Computed values

Compound, Space group, Functional, Bulk modulus [GPa], lab value
CO3Sr, No. 160, PBEsol+D3(BJ), 60, "CO3Sr (strontianite, Pnma): bulk modulus 58 GPa (diamond-anvil direct volume measurement)"